| crystal | case | functional | net p spin on the atom (in its PAW sphere) [electrons] |
|---|---|---|---|
| low quartz (SiO$_{2}$) | P dopant on an O site, charge 0, spin 1/2, about C1 symmetry, nucleus: O with 2 Si at 1.61 Å, 3.13 Å from the atom with the most spin | HSE06 | 0.016 |